Simulation summary

formula & case & method & remark & average Nb nearest-neighbor distance [Å] & Nb offset from the regular lattice position [Å] & average nearest-neighbor distance of the replaced atom in the undoped crystal [Å] \\
\hline
2H-MoTe2 (P63/mmc) with Nb on 4.17% of the Mo sites (5.4×10²⁰ cm⁻³) & bulk layered crystal, periodic array of neutral dopants, at the undoped r2SCAN+rVV10 lattice, site symmetry -6m2 & r²SCAN+rVV10 & not checked against measurements & 2.767 & 0.00 & 2.722 \\